| compound | symmetry | case | method | remark | result |
|---|---|---|---|---|---|
| corundum (Al2O3) | - | complex of an Al vacancy defect and Ga replacing Al, charge -2, spin 1/2, about C1 symmetry, nucleus: Al with 6 O at 1.83 to 2.00 Å, 2.0 Å from the atom with the most spin | HSE06 | - | ²⁷Al quadrupolar coupling constant 5.06 MHz; η_Q 0.44; N↑ − N↓ in the atom's Voronoi cell -0.005 electrons; l = 0 projected spin population in the atom's PAW sphere -0.001 electrons; net p-electron spin within the atom's projector augmented-wave sphere -0.003 electrons; atomic d spin population ρ_d (PAW sphere) -0.002 electrons |
| w-AlN | - | complex of H at an interstitial site and Mg replacing Al, charge -1, spin 1/2, about Cs symmetry, nucleus: Al with 4 N at 1.87 to 1.92 Å and 1 H at 1.97 Å, 1.97 Å from the atom with the most spin, mean of 2 alike | r2SCAN on HSE06 geometries | this charge is never the stable one | ²⁷Al quadrupolar coupling constant -1.62 MHz; N↑ − N↓ in the atom's Voronoi cell 0.003 electrons |
| monoclinic HfO2 | P2_1/c, #14 | complex of Nb replacing Hf and Al replacing Hf, charge -1, spin 1/2, about C1 symmetry, nucleus: Al with 6 O at 1.85 to 2.11 Å, part of the defect, 3.77 Å from the atom with the most spin | r2SCAN on HSE06 geometries | - | ²⁷Al quadrupolar coupling constant -2.94 MHz; N↑ − N↓ in the atom's Voronoi cell 0.001 electrons |
| HfZrO4 | Pc, #7 | complex of Al replacing Hf and Al replacing Hf, polar orthorhombic phase, Hf and Zr in alternate (001) planes, charge -1, spin 1/2, about C1 symmetry, nucleus: Al with 5 O at 1.86 to 2.21 Å, part of the defect, 2.75 Å from the atom with the most spin | PBEsol on HSE06 geometries | this charge is never the stable one | ²⁷Al quadrupolar coupling constant 6.57 MHz; N↑ − N↓ in the atom's Voronoi cell -0.001 electrons |
| zircon (ZrSiO4) | - | complex of N replacing O and Al replacing Si, charge +3, spin 1/2, about C1 symmetry, nucleus: Al with 4 O at 1.70 to 1.81 Å, part of the defect, 2.94 Å from the atom with the most spin | DD-PBE0 on HSE06 geometries | - | ²⁷Al quadrupolar coupling constant -13.4 MHz; N↑ − N↓ in the atom's Voronoi cell 0.000 electrons |